DFT results

## Ni2ZrSb (space group P63/mmc), (10-12) surface plane, Ni termination above NiZr
r2SCAN results
E_surf: 1.63 J/m²